Computed values

Q: What does PET-OMat-S (machine-learned potential) give for ordered MnIrSn0.5Si0.5 (space group Pmn2_1, orthorhombic) (+1% biaxial strain in the (001) plane)?
A: The energy relative to the unstrained cell is 0.620 meV/atom and the mean in-plane stress, positive in tension is 0.650 GPa.

Task: estimate the PET-MAD-S 1.6 (machine-learned potential) result for W3Nb2 (space group Fmmm, orthorhombic) (-1.5% biaxial strain in the (001) plane).
Answer: energy relative to the unstrained cell 7.836 meV/atom and mean in-plane stress, positive in tension -5.171 GPa

Q: What does PET-OMAD-S (machine-learned potential) give for InSc2YN4 (space group Pmm2, orthorhombic) (-1% biaxial strain in the (001) plane)?
A: The energy relative to the unstrained cell is 3.002 meV/atom and the mean in-plane stress, positive in tension is -3.967 GPa.

Q: What does DFT-LDA give for MoW3S8 (space group R3m) (-2.25% biaxial strain in the (0001) plane)?
A: The energy relative to the unstrained cell is 17.68 meV/atom and the mean in-plane stress, positive in tension is -7.717 GPa.

Q: What does DFT (PBEsol) give for Sc3BSn (space group Pm-3m, cubic) (-2% uniaxial strain along [111])?
A: The energy relative to the unstrained cell is 3.979 meV/atom and the uniaxial stress, positive in tension is -3.147 GPa.

Task: estimate the DFT (PBE) result for Ba2PbSn3O9 (space group P4/mmm) (+3.6% shear strain between [100] and [001]).
Answer: energy relative to the unstrained cell 4.858 meV/atom and shear stress 3.001 GPa

Task: estimate the PET-MAD-S 1.6 (machine-learned potential) result for Ga8TaTi4Sc (space group C2/m, monoclinic) (-2% uniaxial strain along [001]).
Answer: energy relative to the unstrained cell 3.112 meV/atom and uniaxial stress, positive in tension -3.076 GPa

Task: estimate the r2SCAN meta-GGA result for Ba3SrNb2O9 (space group P-3m1) (+6.75% shear strain between [1-100] and [11-20]).
Answer: energy relative to the unstrained cell 14.03 meV/atom and shear stress 4.157 GPa

Task: estimate the SCAN result for GeSi2 (space group I-4m2, tetragonal) (-0.5% biaxial strain in the (001) plane).
Answer: energy relative to the unstrained cell 0.579 meV/atom and mean in-plane stress, positive in tension -0.870 GPa

Q: What does DFT (PBE) give for CuPt-ordered In0.5Ga0.5Sb (-2.4% biaxial strain in the (0001) plane)?
A: The energy relative to the unstrained cell is 12.15 meV/atom and the mean in-plane stress, positive in tension is -2.355 GPa.

Task: estimate the PET-OMat-S (machine-learned potential) result for VTaO5 (space group P2_1/m, monoclinic) (+1% uniaxial strain along [100]).
Answer: energy relative to the unstrained cell 0.578 meV/atom and uniaxial stress, positive in tension 1.319 GPa

Q: What does r2SCAN meta-GGA give for Au2P3 (space group C2/m, monoclinic) (+3% uniaxial strain along [001])?
A: The energy relative to the unstrained cell is 3.586 meV/atom and the uniaxial stress, positive in tension is 2.027 GPa.

Task: estimate the CHGNet 0.3.0 (machine-learned potential) result for VYO3 (space group Imma, orthorhombic) (+2% uniaxial strain along [010]).
Answer: energy relative to the unstrained cell 1.105 meV/atom and uniaxial stress, positive in tension 1.631 GPa

Q: What does EAM (force field) give for MoW6 (space group Fmmm, orthorhombic) (+1.5% uniaxial strain along [010], other dimensions held)?
A: The energy relative to the unstrained cell is 5.528 meV/atom and the uniaxial stress, positive in tension is 7.346 GPa.

Q: What does PET-MAD-S 1.6+D3(BJ) (machine-learned potential) give for Rb2PtI6 (space group Fm-3m) (-1.5% biaxial strain in the (001) plane)?
A: The energy relative to the unstrained cell is 1.119 meV/atom and the mean in-plane stress, positive in tension is -0.331 GPa.

Task: estimate the DFT (PBEsol) result for In3GaAl2Sb6 (space group P3m1) (-1.5% biaxial strain in the (11-20) plane).
Answer: energy relative to the unstrained cell 4.464 meV/atom and mean in-plane stress, positive in tension -1.400 GPa

Task: estimate the PET-OMat-S (machine-learned potential) result for W3TaTi2 (space group P3m1, trigonal) (+1.6% biaxial strain in the (0001) plane).
Answer: energy relative to the unstrained cell 6.256 meV/atom and mean in-plane stress, positive in tension 3.741 GPa

Task: estimate the bond-order (force field) result for ordered Cd0.5Zn0.5Te (space group P3m1, trigonal) (-2.4% biaxial strain in the (0001) plane).
Answer: energy relative to the unstrained cell 7.345 meV/atom and mean in-plane stress, positive in tension -1.728 GPa

Q: What does DFT (PBEsol) give for Ir5B4 (space group P6_3/mmc, hexagonal) (+3% biaxial strain in the (0001) plane) (remark: doubtful)?
A: The energy relative to the unstrained cell is 18.41 meV/atom.

Task: estimate the DFT (PBEsol) result for InLaO3 (space group R-3c, rhombohedral) (+1% uniaxial strain along [0001]).
Answer: energy relative to the unstrained cell 0.622 meV/atom and uniaxial stress, positive in tension 1.473 GPa

Task: estimate the PET-OMat-S (machine-learned potential) result for ordered MgGe0.5Si0.5N2 (space group Pc, monoclinic) (+2.25% uniaxial strain along [100], other dimensions held).
Answer: energy relative to the unstrained cell 5.207 meV/atom and uniaxial stress, positive in tension 6.460 GPa

Q: What does PET-MAD-S 1.6 (machine-learned potential) give for ordered W0.75Mo0.25O3 (space group Pmm2, orthorhombic) (+0.75% biaxial strain in the (001) plane)?
A: The energy relative to the unstrained cell is 1.834 meV/atom and the mean in-plane stress, positive in tension is 2.795 GPa.

Q: What does SevenNet-0 (machine-learned potential) give for CrCl2 (space group Pnn2, orthorhombic) (-2.4% biaxial strain in the (001) plane, other dimensions held)?
A: The energy relative to the unstrained cell is 3.807 meV/atom and the mean in-plane stress, positive in tension is -0.987 GPa.

Q: What does DFT (PBEsol) give for cubic La2O3 (space group Ia-3) (+0.8% biaxial strain in the (111) plane)?
A: The energy relative to the unstrained cell is 1.343 meV/atom and the mean in-plane stress, positive in tension is 1.502 GPa.

Q: What does DFT (PBEsol) give for TiZr2GeO8 (space group Cm, monoclinic) (-1.2% biaxial strain in the (010) plane)?
A: The energy relative to the unstrained cell is 4.218 meV/atom and the mean in-plane stress, positive in tension is -4.153 GPa.

Task: estimate the PBE+D3 result for In4P2AsSb (space group R3m) (+1.6% biaxial strain in the (0001) plane).
Answer: energy relative to the unstrained cell 4.827 meV/atom and mean in-plane stress, positive in tension 1.606 GPa

Q: What does PET-OMat-S (machine-learned potential) give for NiPdGe2 (space group Pmn2_1, orthorhombic) (+1.5% biaxial strain in the (001) plane)?
A: The energy relative to the unstrained cell is 3.202 meV/atom and the mean in-plane stress, positive in tension is 2.182 GPa.

Task: estimate the SevenNet-0 (machine-learned potential) result for ZnMg2O3 (space group I4/mmm, tetragonal) (+0.8% biaxial strain in the (001) plane).
Answer: energy relative to the unstrained cell 0.979 meV/atom and mean in-plane stress, positive in tension 1.968 GPa

Task: estimate the r2SCAN meta-GGA result for an isolated sheet of ordered GaTe0.5Se0.5 (+3% uniaxial strain along a shortest lattice vector).
Answer: energy relative to the unstrained cell 5.663 meV/atom and uniaxial stress, positive in tension 1.864 N/m

Task: estimate the PET-MAD-S 1.6 (machine-learned potential) result for ordered Zr0.5Ti1.5VN3 (space group Pmm2, orthorhombic) (-1.6% biaxial strain in the (001) plane).
Answer: energy relative to the unstrained cell 7.716 meV/atom and mean in-plane stress, positive in tension -8.130 GPa

Task: estimate the MACE-MPA-0 (machine-learned potential) result for MoHfCN (space group P3m1, trigonal) (+4.5% shear strain between [11-20] and [0001]) (remark: doubtful: it relaxed to a cell whose proportions differ from the given one's by over 8%).
Answer: energy relative to the unstrained cell 7.556 meV/atom and shear stress 4.912 GPa

Q: What does PET-OMat-S+D3(BJ) (machine-learned potential) give for AlGaInN3 (space group Cm, monoclinic) (-1.5% biaxial strain in the (001) plane)?
A: The energy relative to the unstrained cell is 5.201 meV/atom and the mean in-plane stress, positive in tension is -4.497 GPa.